Simulation summary

Sc8Te7Se5 (space group #1) / HSE06 / excess enthalpy over a mechanical mixture of Fddd Sc2Te3 and Fddd Sc2Se3: 22.79 meV per atom